BaSrLaBiO6 (Cm) / r2SCAN / heat of formation -2.63 eV atom⁻¹